Compound & Symmetry & Theory & Result \\
\hline
Ta2Ru3Zn & P4/mmm & r2SCAN & absorptive part of the interband relative permittivity at 0.5 eV 31; absorptive part of the interband relative permittivity at 0.75 eV 23; absorptive part of the interband relative permittivity at 1 eV 21; absorptive part of the interband relative permittivity at 1.25 eV 21; absorptive part of the interband relative permittivity at 1.5 eV 25; absorptive part of the interband relative permittivity at 2 eV 31 \\
TaNbSe$_{3}$ & P2$_{1}$/m & r2SCAN & absorptive part of the interband relative permittivity at 3 eV 10; absorptive part of the interband relative permittivity at 5 eV 11 \\
WCr3 & P4/mmm & r2SCAN & absorptive part of the interband relative permittivity at 3 eV 30; absorptive part of the interband relative permittivity at 5 eV 14 \\
Y$_{2}$RhSb & Amm2 & r2SCAN & absorptive part of the interband relative permittivity at 0.5 eV 34; absorptive part of the interband relative permittivity at 0.75 eV 41; absorptive part of the interband relative permittivity at 1 eV 34; absorptive part of the interband relative permittivity at 1.25 eV 19; absorptive part of the interband relative permittivity at 1.5 eV 18; absorptive part of the interband relative permittivity at 2 eV 16 \\
Pt2ZnGa & P4/mmm & r2SCAN & absorptive part of the interband relative permittivity at 0.5 eV 16; absorptive part of the interband relative permittivity at 0.75 eV 11; absorptive part of the interband relative permittivity at 1 eV 13; absorptive part of the interband relative permittivity at 1.25 eV 10; absorptive part of the interband relative permittivity at 1.5 eV 9.1; absorptive part of the interband relative permittivity at 2 eV 8.8 \\
La$_{3}$NiPd$_{2}$ & P2$_{1}$/m & r2SCAN & absorptive part of the interband relative permittivity at 3 eV 12; absorptive part of the interband relative permittivity at 5 eV 6.6 \\
Sr$_{2}$Ca$_{2}$Au$_{3}$ & R-3m & r2SCAN & absorptive part of the interband relative permittivity at 0.5 eV 72; absorptive part of the interband relative permittivity at 0.75 eV 59; absorptive part of the interband relative permittivity at 1 eV 32; absorptive part of the interband relative permittivity at 1.25 eV 18; absorptive part of the interband relative permittivity at 1.5 eV 16; absorptive part of the interband relative permittivity at 2 eV 4.5 \\
Sc3RhGa12 & P4/mmm & r2SCAN & absorptive part of the interband relative permittivity at 0.5 eV 114; absorptive part of the interband relative permittivity at 0.75 eV 64; absorptive part of the interband relative permittivity at 1 eV 45; absorptive part of the interband relative permittivity at 1.25 eV 44; absorptive part of the interband relative permittivity at 1.5 eV 41; absorptive part of the interband relative permittivity at 2 eV 33 \\
YMgGaSn & Pmmm & r2SCAN & absorptive part of the interband relative permittivity at 0.5 eV 62; absorptive part of the interband relative permittivity at 0.75 eV 38; absorptive part of the interband relative permittivity at 1 eV 21; absorptive part of the interband relative permittivity at 1.25 eV 23; absorptive part of the interband relative permittivity at 1.5 eV 28; absorptive part of the interband relative permittivity at 2 eV 22 \\
Ca$_{4}$Ga$_{3}$Si & Pmm2 & r2SCAN & absorptive part of the interband relative permittivity at 3 eV 10; absorptive part of the interband relative permittivity at 5 eV 6.4 \\
NbMn$_{4}$Pt & F-43m & r2SCAN & absorptive part of the interband relative permittivity at 0.5 eV 60; absorptive part of the interband relative permittivity at 0.75 eV 47; absorptive part of the interband relative permittivity at 1 eV 51; absorptive part of the interband relative permittivity at 1.25 eV 45; absorptive part of the interband relative permittivity at 1.5 eV 38; absorptive part of the interband relative permittivity at 2 eV 33 \\
Zr$_{2}$Pd & I4/mcm & r2SCAN & absorptive part of the interband relative permittivity at 3 eV 12; absorptive part of the interband relative permittivity at 5 eV 8.6 \\
Ba$_{2}$Ag$_{15}$Ga$_{2}$ & R-3m & r2SCAN & absorptive part of the interband relative permittivity at 3 eV 4.3; absorptive part of the interband relative permittivity at 5 eV 4.4 \\
Pd2PtBi & Pmma & r2SCAN & absorptive part of the interband relative permittivity at 0.5 eV 87; absorptive part of the interband relative permittivity at 0.75 eV 68; absorptive part of the interband relative permittivity at 1 eV 52; absorptive part of the interband relative permittivity at 1.25 eV 46; absorptive part of the interband relative permittivity at 1.5 eV 38; absorptive part of the interband relative permittivity at 2 eV 27 \\
LaHfNi$_{2}$ & P4/mmm & r2SCAN & absorptive part of the interband relative permittivity at 0.5 eV 43; absorptive part of the interband relative permittivity at 0.75 eV 36; absorptive part of the interband relative permittivity at 1 eV 27; absorptive part of the interband relative permittivity at 1.25 eV 27; absorptive part of the interband relative permittivity at 1.5 eV 21; absorptive part of the interband relative permittivity at 2 eV 17 \\
HfPd$_{8}$Zn$_{2}$ & C2/m & r2SCAN & absorptive part of the interband relative permittivity at 3 eV 15; absorptive part of the interband relative permittivity at 5 eV 6.6 \\
La$_{2}$Ir$_{3}$AgGe$_{4}$ & P-4m2 & r2SCAN & absorptive part of the interband relative permittivity at 0.5 eV 67; absorptive part of the interband relative permittivity at 0.75 eV 65; absorptive part of the interband relative permittivity at 1 eV 40; absorptive part of the interband relative permittivity at 1.25 eV 30; absorptive part of the interband relative permittivity at 1.5 eV 19; absorptive part of the interband relative permittivity at 2 eV 11 \\
LaTiIr$_{2}$Ga & I-4m2 & r2SCAN & absorptive part of the interband relative permittivity at 3 eV 17; absorptive part of the interband relative permittivity at 5 eV 9.5 \\
Pr3Ni4Ge4 & Immm & r2SCAN & absorptive part of the interband relative permittivity at 0.5 eV 64; absorptive part of the interband relative permittivity at 0.75 eV 45; absorptive part of the interband relative permittivity at 1 eV 27; absorptive part of the interband relative permittivity at 1.25 eV 21; absorptive part of the interband relative permittivity at 1.5 eV 15; absorptive part of the interband relative permittivity at 2 eV 12 \\
LaMg$_{2}$Ga$_{2}$ & I4/mmm & r2SCAN & absorptive part of the interband relative permittivity at 0.5 eV 38; absorptive part of the interband relative permittivity at 0.75 eV 45; absorptive part of the interband relative permittivity at 1 eV 37; absorptive part of the interband relative permittivity at 1.25 eV 36; absorptive part of the interband relative permittivity at 1.5 eV 24; absorptive part of the interband relative permittivity at 2 eV 19 \\
Eu3HgO & Pm-3m & r2SCAN+rVV10 & absorptive part of the interband relative permittivity at 0.5 eV 36; absorptive part of the interband relative permittivity at 0.75 eV 41; absorptive part of the interband relative permittivity at 1 eV 17; absorptive part of the interband relative permittivity at 1.25 eV 14; absorptive part of the interband relative permittivity at 1.5 eV 11; absorptive part of the interband relative permittivity at 2 eV 10 \\
La$_{3}$Ga$_{4}$Si$_{4}$ & C2/m & r2SCAN & absorptive part of the interband relative permittivity at 0.5 eV 77; absorptive part of the interband relative permittivity at 0.75 eV 47; absorptive part of the interband relative permittivity at 1 eV 33; absorptive part of the interband relative permittivity at 1.25 eV 28; absorptive part of the interband relative permittivity at 1.5 eV 25; absorptive part of the interband relative permittivity at 2 eV 19 \\
HfNbSe$_{4}$ & C2/m & r2SCAN+rVV10 & absorptive part of the interband relative permittivity at 3 eV 4.5; absorptive part of the interband relative permittivity at 5 eV 8.1 \\
La$_{4}$Ga$_{2}$C & I4/mmm & r2SCAN & absorptive part of the interband relative permittivity at 3 eV 11; absorptive part of the interband relative permittivity at 5 eV 5.0 \\